With r²SCAN, we obtain for interstitial O in amorphous In-Ga-Zn oxide (In:Ga:Zn = 2:1:1) (at a site where it rests at charge 0 as a peroxide ion, with O bonded to Zn at 2.09 Å, Zn at 2.13 Å, In at 2.36 Å, and O bonded to Ga at 1.95 Å, Zn at 2.08 Å, In at 2.36 Å, Fermi level at the conduction band minimum, against ½O2) (remark: a learned potential made the glass; not checked against measurements, and a related check on crystals missed; a single hole may be bound too weakly; one site in one model; includes a lasting rearrangement of the glass) a formation energy of the defect in the -1 charge state of 0.19 eV.
With harmonic transition-state theory on optB88-vdW//rev-vdW-DF2, we obtain for the reaction Ti(CH3C(CH2)CH3)(CH3)Cl2* → Ti(CH3)Cl2* + CH3C(CH2)CH3* on Al-terminated Al3Ti(110) (remark: the same calculation in rev-vdW-DF2 missed its lab check on barriers; the saddle is mainly another motion than the bond's breaking) a log₁₀ of the forward rate constant k_f (s⁻¹) at 200 °C of 4.6, a log₁₀ of the forward rate constant k_f (s⁻¹) at 300 °C of 6.0, a log₁₀ of the forward rate constant k_f (s⁻¹) at 400 °C of 7.0 and a log10 of the reverse rate coefficient in s⁻¹ per surface site at 300 °C, for unit coverages of the reacting species of 4.9.
Calculations on a Ge atom (bonded to 3 Si at 2.43 to 2.65 Å and 1 Ge at 2.46 Å; 2.0 Å from the defect's centre; 5.8 Å into the Si0.75Ge0.25 from the interface) at a Si vacancy (charge -1; spin moment 1 μB; 4.8 Å into the Si0.75Ge0.25 from the interface) in a stack of SiO2 on Si0.75Ge0.25(001) biaxially strained to the Si lattice constant with PBEsol ΔSCF on HSE06 geometries (remark: atoms' shifts narrowly missed their lab check; one small model of the interface; the alloy is an ordered stand-in) yield a final-state (screening) contribution to the Ge 2p binding energy shift relative to the same atom in the defect-free structure of -0.17 eV.
With r2SCAN+rVV10//rev-vdW-DF2, we obtain for SiH4* → SiH3* + H* on Si-terminated tetragonal MoSi2(112) with 16.9 preadsorbed Si atoms/nm² (cell cross-section 1.24 nm^2) (remark: not checked against measurements; the surface itself rearranges; the layer rearranges into a lower form than its reference; the layer has a lower arrangement that the search missed) a reaction energy with each species adsorbed separately of -1.53 eV.